First-principles data

Calculations on TiAl [P4/mmm] (L10 structure, in shear on (001) along [110], other stresses relaxed) with r2SCAN meta-GGA (remark: run without spin, though a magnetic state lies lower at the highest stress) yield a Cauchy shear stress τ under 1.4% shear deformation of 1.74 GPa, a Cauchy shear stress τ under 3.5% shear deformation of 4.31 GPa, a Cauchy shear stress τ under 7% shear deformation of 8.34 GPa, a Cauchy shear stress τ under 10.5% shear deformation of 11.9 GPa, a Cauchy shear stress τ under 14% shear deformation of 14.7 GPa and a Cauchy shear stress τ under 17.5% shear deformation of 16.6 GPa.